Calculated properties

r2SCAN gives a neutral Te vacancy (4-fold site) in Sc4SbTe4 [C2/m] (27-atom host supercell, chemical potentials taken from the elemental phases) an E_form of 3.74 eV.

WC gives MgPbSSe [P2/m] a calculated max. energy gap near EF of 0.603 eV and a calculated HOMO-LUMO gap of 0.603 eV.

PET-OMat-S (machine-learned potential) gives MoRh2 [Pnma] (remark: without LO-TO splitting) a highest phonon wavenumber at q = 0 (without LO–TO splitting) of 249 cm⁻¹.

PBEsol predicts that Ti on the Sc site (site 2 of 3) in Sc5PtAu4 [P4/mmm] (on 1 of 20 sublattice sites) has an energy of substitution of 1.05 eV.

PET-OMAD-S (machine-learned potential) gives Ta3Cu2Al3 [P3m1] a C44 of 42.65 GPa, a Poisson's ratio from the Hill-averaged bulk and shear moduli of 0.330, a vL (polycrystal) of 4.436 km s⁻¹, an aggregate shear-wave velocity VS of 2.235 km s⁻¹ and a Debye temperature (elastic) of 294.1 K.

r2SCAN predicts that the Ni2SeTe2(100) surface [P-1] (10.9 Å slab) has a workfunction of 4.96 eV.

r2SCAN gives P substituting for Te in Cu2ZnSnSe3Te [Cm] (1 in 4) an energy of substitution of 0.44 eV.

MVS gives Gd on the Cd site in chalcopyrite CdSnAs2 (on 1 of 8 sublattice sites) (remark: doubtful) a total magnetization of the cell of 7.655 μB and a highest spin magnetic moment among all atomic sites of 6.903 μB.

PBEsol predicts that a neutral Ag vacancy in FePd9Ag2 [P4/mmm] (24-atom cell) has an average outward displacement of the defect's nearest neighbors of -0.042 Å and a maximum displacement of a host atom from its unrelaxed position of 0.071 Å.

PBEsol gives a neutral Ta-on-Pd antisite in Ta2Nb5Pd [I4/mmm] (32-atom cell) a density of electronic states g(E) within roughly 0.4 eV on either side of the Fermi level of 1.053 states/eV per atom.

HSE06 gives the AgIn2Te3I(010) surface [Cm] (4.4 Å slab) a calculated minimum direct band gap of 2.035 eV.

PET-OMat-S (machine-learned potential) gives the W2Mo(001) surface [Cmcm] (11.1 Å slab) a surface formation energy of 3.07 J m⁻².

EAM (force field) predicts that the TaPt2Ni(100) surface [Pmmn] (4.4 Å slab) has a surface formation energy of 2.03 J m⁻².

r2SCAN+rVV10 predicts that a neutral Al vacancy (next to 6 Al, 4 Cu and 4 Ir) in Ru3IrCu2Al6 [P4/mmm] (48 atoms per supercell) has a density of electronic states g(E) within roughly 0.4 eV on either side of the Fermi level of 0.452 states/eV per atom.

r2SCAN predicts that Ba2As3P3 [Cm] has a directionally averaged hole effective mass (harmonic mean) of 0.642 mₑ, a G_Hill of 23.42 GPa, a polycrystalline Young's modulus (Hill) of 59.24 GPa, a mixing enthalpy with respect to C2/m BaP3 and C2/m BaAs3 of 37.30 meV/atom, a Poisson's ratio from the Hill-averaged bulk and shear moduli of 0.265 and a vL (polycrystal) of 3.989 km s⁻¹.

r2SCAN gives NbNi4P2 [P42/mnm] an average volume per atom of 11.6 Å³/atom.

LDA gives LiScI4 [C2/m] (remark: without LO-TO splitting) a highest phonon wavenumber at q = 0 (without LO–TO splitting) of 300 cm⁻¹.

r2SCAN predicts that a neutral S vacancy in Sc2MnS4 [Fd-3m] (28-atom cell, from the pure elements) (remark: not the ground state) has an E_form of 4.95 eV.

HSE06 gives a neutral Al-on-Co antisite in MoCo2Al [Fm-3m] (32-atom cell) a density of electronic states g(E) within roughly 0.4 eV on either side of the Fermi level of 0.326 states/eV per atom, a spin polarization ratio near the Fermi energy of 76.42 %, a total magnetization of the cell of 24.13 μB and a highest spin magnetic moment among all atomic sites of 1.785 μB.

N12 gives Ti3Ga2 [C2/m] a calculated energy band gap of 0.00 eV.

rev-vdW-DF2 gives MnFe2Ni4Ga [Amm2] (remark: doubtful: it includes the strain energy of another functional's geometry) a mixing enthalpy with respect to P-6m2 MnFe6Ga and P-6m2 MnNi6Ga of 47.74 meV/atom.

SCAN+rVV10 gives Sr2ZnNBi [P21/m] (remark: doubtful: it includes the strain energy of another functional's geometry) an E_form of -0.84 eV/atom.

HSE06 gives the CaTlSbCl6(11-20) surface [P312] (10.5 Å slab) an ionization potential (IP) of 7.26 eV.

PBEsol gives the Ti6C5O(010) surface [C2/m] (9.1 Å slab) a surface formation energy of 4.28 J m⁻².

SevenNet-0 (machine-learned potential) predicts that Rh2Co5RuNi4 [Cm] has an aggregate shear-wave velocity VS of 2.599 km s⁻¹ and a Debye temperature (elastic) of 383.6 K.

GAM gives Ti4Ta4W3 [C2/m] (remark: doubtful: it includes the strain energy of another functional's geometry) an E_form of 0.04 eV/atom.

r2SCAN gives Cl substituting for B in La3Rh9B2Sb [P-3m1] (1 in 4) an a of 5.831 Å, a c of 9.264 Å, an average distance from the dopant site to its 6 nearest neighbors of 2.395 Å and an atomic volume change ΔΩ/Ω0 of 3.637 %.

HSE12 gives Ag2CdGeS4 [I-42m] a calculated minimum direct band gap of 2.020 eV. Measurements on Ag2CdGeS4 (orthorhombic, Pna2_1, Pna21) find a band gap of 2.32 eV.

r2SCAN+D4 predicts that BaMg6AgAu3 [Amm2] (remark: doubtful: it includes the strain energy of another functional's geometry) has a mixing enthalpy with respect to P-6m2 BaMg6Ag4 and P-6m2 BaMg6Au4 of -7.097 meV/atom.

OFR2 predicts that Se on the Te site in V3Te2 [I4/mmm] (on 1 of 10 sublattice sites) has a density of electronic states g(E) within roughly 0.4 eV on either side of the Fermi level of 0.717 states/eV per atom.

HSE12s gives a neutral Ag vacancy in Mg2YAg [F-43m] (32 atoms per supercell) a density of electronic states g(E) within roughly 0.4 eV on either side of the Fermi level of 0.509 states/eV per atom.

PBEsol+DMFT gives Ti2Ru6C [Fm-3m] a highest long-lived on-site d-electron moment in the paramagnetic (PM) phase of 0.096 μB, a maximum instantaneous local moment of a d shell of 1.563 μB and an effective mass enhancement of 1.163.